- Ba1 Ge4 Ir4 Sr1 (space group Cmmm): PBEsol bulk modulus 94 GPa
- Al4NPAs2 (space group P-42m): PET-MAD-S 1.6 (machine-learned potential) bulk modulus 95 GPa
- Al1 In1 O7 Si2 (space group C2): PET-OMAD-S (machine-learned potential) bulk modulus 170 GPa
- N4 Ta2 Ti1 W1 (space group P3m1): PBEsol bulk modulus 348 GPa
- Co2 Ni2 Pd1 (space group C2/m): EAM (force field) bulk modulus 166 GPa
- Ta2W7 (space group P-3m1): MACE-MPA-0 (machine-learned potential) bulk modulus 353 GPa
- Ag3 Cu1 Se6 Si2 (space group P1): PBEsol bulk modulus 60 GPa
- P3 W2 (space group P-6m2): HSE06 bulk modulus 205 GPa